Computed values

With HSE06, we obtain for the vacancy–F complex (V_Ga–F_i) in GaN (charge -1, spin 1/2, about C1 symmetry, nucleus: N with 4 Ga at 1.94 to 1.96 Å, 2.92 Å from the atom with the most spin) a principal component of A(¹⁴N) with the smallest absolute value of 3.72 MHz, a principal component of A(¹⁴N) with the second-largest magnitude of 3.73 MHz, a largest-magnitude principal component of the nitrogen-14 hyperfine interaction of 10.0 MHz and a core spin-polarisation contribution to the ¹⁴N Fermi contact term of -1.95 MHz.

With HSE06, we obtain for C on N's site in h-BN [P63/mmc] (at the measured lattice, charge 0, spin 1/2, about D3h symmetry, nucleus: N with 3 B at 1.45 Å, 3.61 Å from the atom with the most spin, mean of 6 alike) a principal component of A(¹⁴N) with the smallest absolute value of 0.10 MHz, a principal component of A(¹⁴N) with the second-largest magnitude of 0.11 MHz, a largest-magnitude principal component of the nitrogen-14 hyperfine interaction of 1.17 MHz and a core spin-polarisation contribution to the ¹⁴N Fermi contact term of -0.25 MHz.

Calculations on the Ti–H complex (Ti_Si–H_i) in β-Si3N4 (charge -2, spin 1/2, about Cs symmetry, nucleus: N with 2 Si at 1.62 to 1.67 Å and 1 Ti at 1.98 Å, 1.98 Å from the atom with the most spin, mean of 2 alike) with HSE06 yield a principal component of A(¹⁴N) with the smallest absolute value of -0.17 MHz, a principal component of A(¹⁴N) with the second-largest magnitude of -3.90 MHz, a largest-magnitude principal component of the nitrogen-14 hyperfine interaction of -4.37 MHz and a core spin-polarisation contribution to the ¹⁴N Fermi contact term of -0.62 MHz.

Calculations on the vacancy–vacancy complex (V_O–V_Si) in Si2N2O [Cmc2_1] (charge -3, spin 1/2, about C1 symmetry, nucleus: N with 2 Si at 1.61 to 1.62 Å, 3.77 Å from the atom with the most spin) with HSE06 yield a principal component of A(¹⁴N) with the smallest absolute value of 3.44 MHz, a principal component of A(¹⁴N) with the second-largest magnitude of 3.46 MHz, a largest-magnitude principal component of the nitrogen-14 hyperfine interaction of 4.86 MHz and a core spin-polarisation contribution to the ¹⁴N Fermi contact term of -0.29 MHz.

With HSE06, we obtain for the Ge–N complex (Ge_In–N_O) in bixbyite In2O3 (charge +3, spin 1/2, on the In site with 6 O at a mean 2.19 Å, about C1 symmetry, nucleus: N with 1 O at 1.35 Å and 1 Ge at 1.87 Å, part of the defect and with the most spin) a principal component of A(¹⁴N) with the smallest absolute value of -4.08 MHz, a principal component of A(¹⁴N) with the second-largest magnitude of -7.12 MHz, a largest-magnitude principal component of the nitrogen-14 hyperfine interaction of 103 MHz and a core spin-polarisation contribution to the ¹⁴N Fermi contact term of -36.6 MHz.

With HSE06, we obtain for the Al–N complex (Al_Si–N_Si) in Si (charge -1, spin 1/2, about Cs symmetry, nucleus: N with 2 Si at 1.79 Å and 1 Al at 1.95 Å, part of the defect, 3.03 Å from the atom with the most spin) a principal component of A(¹⁴N) with the smallest absolute value of 34.4 MHz, a principal component of A(¹⁴N) with the second-largest magnitude of 34.4 MHz, a largest-magnitude principal component of the nitrogen-14 hyperfine interaction of 43.3 MHz and a core spin-polarisation contribution to the ¹⁴N Fermi contact term of -2.35 MHz.

Calculations on As at the Al position (As_Al) in AlN (charge -1, spin 1/2, about Cs symmetry, nucleus: N with 3 Al at 1.82 to 1.83 Å, 2.49 Å from the atom with the most spin) with HSE06 (remark: this charge is never the stable one) yield a principal component of A(¹⁴N) with the smallest absolute value of 46.8 MHz, a principal component of A(¹⁴N) with the second-largest magnitude of 46.8 MHz, a largest-magnitude principal component of the nitrogen-14 hyperfine interaction of 76.7 MHz and a core spin-polarisation contribution to the ¹⁴N Fermi contact term of -9.35 MHz.

Calculations on N at the O position (N_O) in MgO (charge 0, spin 1/2, about D3d symmetry, nucleus: N with 6 Mg at 2.13 to 2.14 Å, part of the defect and with the most spin) with HSE06 yield a principal component of A(¹⁴N) with the smallest absolute value of -24.5 MHz, a principal component of A(¹⁴N) with the second-largest magnitude of -24.5 MHz, a largest-magnitude principal component of the nitrogen-14 hyperfine interaction of 82.5 MHz and a core spin-polarisation contribution to the ¹⁴N Fermi contact term of -35.2 MHz.

With HSE06, we obtain for the N–vacancy complex (N_O–V_O) in hafnon (HfSiO4) (charge +2, spin 1/2, about Cs symmetry, nucleus: N with 1 Si at 1.77 Å and 2 Hf at 2.20 to 2.26 Å, part of the defect and with the most spin) a principal component of A(¹⁴N) with the smallest absolute value of -12.9 MHz, a principal component of A(¹⁴N) with the second-largest magnitude of -14.0 MHz, a largest-magnitude principal component of the nitrogen-14 hyperfine interaction of 105 MHz and a core spin-polarisation contribution to the ¹⁴N Fermi contact term of -39.6 MHz.

Calculations on the N–N complex (N_O–N_O) in ZnGaInO4 [P2/m] (Ga and Zn ordered in rows, charge +3, spin 1/2, on the O site with 2 Ga and 2 Zn at a mean 1.99 Å and the O site with 1 Ga and 3 In at a mean 2.15 Å, about Cs symmetry, nucleus: N with 1 N at 1.18 Å and 1 In at 2.35 Å, part of the defect and with the most spin) with HSE06 yield a principal component of A(¹⁴N) with the smallest absolute value of -15.7 MHz, a principal component of A(¹⁴N) with the second-largest magnitude of -18.0 MHz, a largest-magnitude principal component of the nitrogen-14 hyperfine interaction of 65.8 MHz and a core spin-polarisation contribution to the ¹⁴N Fermi contact term of -27.9 MHz.